Calculated properties

Task: estimate the G0W0@ωB97X-D3(BJ)//ωB97X-D3(BJ) result for gaseous InBr3(C2H4) (name: tribromo(ethylene)indium) (remark: not checked against measurements).
Answer: binding energy of occupied level 8 (counted from the highest, with levels of like energy grouped) 17.8 eV, binding energy of occupied level 9 (counted from the highest, with levels of like energy grouped) 21.0 eV, binding energy of occupied level 10 (counted from the highest, with levels of like energy grouped) 23.4 eV, binding energy of occupied level 11 (counted from the highest, with levels of like energy grouped) 23.9 eV, binding energy of occupied level 12 (counted from the highest, with levels of like energy grouped) 25.6 eV and binding energy of occupied level 13 (counted from the highest, with levels of like energy grouped) 25.7 eV

Task: estimate the G0W0@ωB97X-D3(BJ)//ωB97X-D3(BJ) result for gaseous Sb(vinyl)Cl2 (name: dichloro(vinyl)antimony) (remark: not checked against measurements).
Answer: binding energy of occupied level 8 (counted from the highest, with levels of like energy grouped) 14.9 eV, binding energy of occupied level 9 (counted from the highest, with levels of like energy grouped) 16.3 eV, binding energy of occupied level 10 (counted from the highest, with levels of like energy grouped) 18.0 eV, binding energy of occupied level 11 (counted from the highest, with levels of like energy grouped) 19.8 eV, binding energy of occupied level 12 (counted from the highest, with levels of like energy grouped) 24.6 eV and binding energy of occupied level 13 (counted from the highest, with levels of like energy grouped) 24.8 eV

Q: What does G0W0@ωB97X-D3(BJ)//ωB97X-D3(BJ) give for gaseous ZnEt(SH) (name: ethyl(sulfanyl)zinc) (remark: not checked against measurements)?
A: The binding energy of occupied level 8 (counted from the highest, with levels of like energy grouped) is 15.2 eV, the binding energy of occupied level 9 (counted from the highest, with levels of like energy grouped) is 17.1 eV, the binding energy of occupied level 10 (counted from the highest, with levels of like energy grouped) is 17.3 eV, the binding energy of occupied level 11 (counted from the highest, with levels of like energy grouped) is 20.2 eV, the binding energy of occupied level 12 (counted from the highest, with levels of like energy grouped) is 21.9 eV and the binding energy of occupied level 13 (counted from the highest, with levels of like energy grouped) is 24.0 eV.

Q: What does G0W0@ωB97X-D3(BJ)//ωB97X-D3(BJ) give for gaseous Zn(NEtMe)2 (name: bis(ethylmethylamido)zinc) (remark: not checked against measurements)?
A: The binding energy of occupied level 8 (counted from the highest, with levels of like energy grouped) is 14.2 eV, the binding energy of occupied level 9 (counted from the highest, with levels of like energy grouped) is 14.7 eV, the binding energy of occupied level 10 (counted from the highest, with levels of like energy grouped) is 15.0 eV, the binding energy of occupied level 11 (counted from the highest, with levels of like energy grouped) is 15.2 eV, the binding energy of occupied level 12 (counted from the highest, with levels of like energy grouped) is 15.7 eV and the binding energy of occupied level 13 (counted from the highest, with levels of like energy grouped) is 16.6 eV.

Q: What does G0W0@ωB97X-D3(BJ)//ωB97X-D3(BJ) give for gaseous ZnEt2(thf) (name: diethyl(tetrahydrofuran)zinc) (remark: not checked against measurements)?
A: The binding energy of occupied level 8 (counted from the highest, with levels of like energy grouped) is 12.9 eV, the binding energy of occupied level 9 (counted from the highest, with levels of like energy grouped) is 13.1 eV, the binding energy of occupied level 10 (counted from the highest, with levels of like energy grouped) is 13.9 eV, the binding energy of occupied level 11 (counted from the highest, with levels of like energy grouped) is 14.2 eV, the binding energy of occupied level 12 (counted from the highest, with levels of like energy grouped) is 14.3 eV and the binding energy of occupied level 13 (counted from the highest, with levels of like energy grouped) is 14.6 eV.

Q: What does G0W0@ωB97X-D3(BJ)//ωB97X-D3(BJ) give for gaseous BiPh3 (name: triphenylbismuth) (remark: not checked against measurements)?
A: The binding energy of occupied level 8 (counted from the highest, with levels of like energy grouped) is 12.6 eV, the binding energy of occupied level 9 (counted from the highest, with levels of like energy grouped) is 13.3 eV, the binding energy of occupied level 10 (counted from the highest, with levels of like energy grouped) is 14.3 eV, the binding energy of occupied level 11 (counted from the highest, with levels of like energy grouped) is 14.8 eV, the binding energy of occupied level 12 (counted from the highest, with levels of like energy grouped) is 15.1 eV and the binding energy of occupied level 13 (counted from the highest, with levels of like energy grouped) is 16.5 eV.

Q: What does G0W0@ωB97X-D3(BJ)//ωB97X-D3(BJ) give for gaseous AlMe(OH)2 (name: dihydroxo(methyl)aluminium) (remark: not checked against measurements)?
A: The binding energy of occupied level 8 (counted from the highest, with levels of like energy grouped) is 17.5 eV, the binding energy of occupied level 9 (counted from the highest, with levels of like energy grouped) is 22.3 eV and the binding energy of occupied level 10 (counted from the highest, with levels of like energy grouped) is 30.6 eV.

Q: What does G0W0@ωB97X-D3(BJ)//ωB97X-D3(BJ) give for gaseous PF2Cl (name: chlorodifluorophosphine) (remark: not checked against measurements)?
A: The binding energy of occupied level 8 (counted from the highest, with levels of like energy grouped) is 21.8 eV, the binding energy of occupied level 9 (counted from the highest, with levels of like energy grouped) is 26.3 eV, the binding energy of occupied level 10 (counted from the highest, with levels of like energy grouped) is 38.2 eV and the binding energy of occupied level 11 (counted from the highest, with levels of like energy grouped) is 39.2 eV.

Task: estimate the G0W0@ωB97X-D3(BJ)//ωB97X-D3(BJ) result for gaseous In(acac) (name: (acetylacetonato)indium) (remark: not checked against measurements).
Answer: binding energy of occupied level 8 (counted from the highest, with levels of like energy grouped) 14.2 eV, binding energy of occupied level 9 (counted from the highest, with levels of like energy grouped) 14.2 eV, binding energy of occupied level 10 (counted from the highest, with levels of like energy grouped) 14.5 eV, binding energy of occupied level 11 (counted from the highest, with levels of like energy grouped) 15.0 eV, binding energy of occupied level 12 (counted from the highest, with levels of like energy grouped) 16.0 eV and binding energy of occupied level 13 (counted from the highest, with levels of like energy grouped) 16.0 eV

Task: estimate the G0W0@ωB97X-D3(BJ)//ωB97X-D3(BJ) result for gaseous Zn(SiMe3)2 (name: bis(trimethylsilyl)zinc) (remark: not checked against measurements).
Answer: binding energy of occupied level 8 (counted from the highest, with levels of like energy grouped) 16.3 eV, binding energy of occupied level 9 (counted from the highest, with levels of like energy grouped) 16.5 eV, binding energy of occupied level 10 (counted from the highest, with levels of like energy grouped) 21.8 eV and binding energy of occupied level 11 (counted from the highest, with levels of like energy grouped) 22.6 eV

Task: estimate the G0W0@ωB97X-D3(BJ)//ωB97X-D3(BJ) result for gaseous AlF(OH)2 (name: fluorodihydroxoaluminium) (remark: not checked against measurements).
Answer: binding energy of occupied level 8 (counted from the highest, with levels of like energy grouped) 31.2 eV and binding energy of occupied level 9 (counted from the highest, with levels of like energy grouped) 36.3 eV

Q: What does G0W0@ωB97X-D3(BJ)//ωB97X-D3(BJ) give for gaseous AlMe3(NCMe) (name: (acetonitrile)trimethylaluminium) (remark: not checked against measurements)?
A: The binding energy of occupied level 8 (counted from the highest, with levels of like energy grouped) is 18.8 eV, the binding energy of occupied level 9 (counted from the highest, with levels of like energy grouped) is 20.8 eV, the binding energy of occupied level 10 (counted from the highest, with levels of like energy grouped) is 26.2 eV and the binding energy of occupied level 11 (counted from the highest, with levels of like energy grouped) is 30.4 eV.

Task: estimate the G0W0@ωB97X-D3(BJ)//ωB97X-D3(BJ) result for gaseous InMe2(OSiMe3) (name: dimethyl(trimethylsiloxo)indium) (remark: not checked against measurements).
Answer: binding energy of occupied level 8 (counted from the highest, with levels of like energy grouped) 14.1 eV, binding energy of occupied level 9 (counted from the highest, with levels of like energy grouped) 14.3 eV, binding energy of occupied level 10 (counted from the highest, with levels of like energy grouped) 15.5 eV, binding energy of occupied level 11 (counted from the highest, with levels of like energy grouped) 21.7 eV, binding energy of occupied level 12 (counted from the highest, with levels of like energy grouped) 21.8 eV and binding energy of occupied level 13 (counted from the highest, with levels of like energy grouped) 22.5 eV